First-principles data

With r²SCAN, we obtain for a Hf–H defect pair (Hf_Si–Hᵢ) in low quartz (silicon(IV) oxide) (charge +1, atom: Si with 4 O at 1.58 to 1.71 Å, 2.3 Å from the defect) a Bader charge of Si (ground state) of 3.22 e and a change in the Bader charge of Si (from the perfect crystal) of -0.01 e. With r2SCAN on r2SCAN+rVV10 geometries, we obtain for a Si atom (in CH3Cl2Si; bonded to C and 2 Cl, and to Si of the surface) of reacted SiMeCl3 (split into CH3Cl2Si (on Si) and Cl (on Si)) on bare Si(100), with buckled dimers (p(2×2)) (coverage 0.85 per nm²) (remark: other products may be lower) a Bader charge of Si (ground state) of 1.95 e, a Bader charge of Si (with the core hole, counting its charge) of 1.14 e and an adsorbate's gain of Bader electrons with the core hole (which overstates the charge transfer) of 0.66.